VAg3Te4 in P-43m; vdW-DF; ν_H 0.355; longitudinal sound velocity v_l (polycrystalline) 2.218 km s⁻¹; polycrystalline shear wave velocity 1.052 km s⁻¹; θ_D from the mean sound velocity 107.5 K
RbLiI2 in Cmcm; PBEsol; volume 38 Å3/atom
ScBaLiAs2 in I-4m2; r2SCAN; ΔE_f -1.3 eV/atom
Pd5Cu in P4/mmm; PBEsol; volume 14 Å3/atom
Tl2ThF6 in P-62m; PBEsol; volume 17 Å3/atom
NiInSb in F-43m; r2SCAN; volume 20 Å3/atom
AlTa8 in I4/mmm, (001) in-plane biaxial strain of +1%, no out-of-plane cell relaxation; PET-OMAD-S (machine-learned potential); ΔE vs. the undeformed cell 3.994 meV/atom; average in-plane stress (tensile positive) 3.580 GPa
MgPb3S4 in Amm2; r2SCAN; directional harmonic mean hole mass ⟨1/m_h*⟩⁻¹ 0.277 m0
kotulskite (PdTe) in P63/mmc; N12; lowest q = 0 optical phonon frequency ν_opt (minus sign if imaginary) 78.42 cm^-1
ZrTa2Nb3 in P4/mmm; HSE03; theoretical electronic band gap 0.0 eV
GaHf2C in P63/mmc; r²SCAN+SOC; theoretical electronic band gap 0.0 eV
In3Sc4N7 in R3m, -1.5% axial strain in the [0001] direction; PET-OMat-S+D3(BJ) (machine-learned potential); ΔE vs. the undeformed cell 2.645 meV/atom; uniaxial stress (+ tensile, − compressive) -4.733 GPa
ordered LaGe0.5Si0.5 in Amm2; TPSS; mean density of states in a window of roughly ±0.2 eV centred on E_F 0.875 states/eV per atom; avg. Fermi velocity v_F 3.033 10⁵ m/s
TiHf2S2Se4 in P3m1, (0001) biaxial strain, ε = -4.5%; r²SCAN+D3(BJ); mean density of states in a window of roughly ±0.2 eV centred on E_F 0.158 states/eV per atom; ΔE vs. the undeformed cell 48.33 meV/atom; average in-plane stress (tensile positive) -7.941 GPa
CsKNa2S2 in P4mm; MS0; directional harmonic mean hole mass ⟨1/m_h*⟩⁻¹ 1.512 m0
TaZr2TiN4 in Pmm2; r2SCAN; ρ 8.804 g/cm³; average nearest-neighbor distance ⟨d_NN⟩ 2.201 Å; a-axis length 3.066 Å; lattice constant b 5.414 Å; unit cell dimension c 5.310 Å; mean bond length between the Ta site and its 6 nearest neighbours 2.186 Å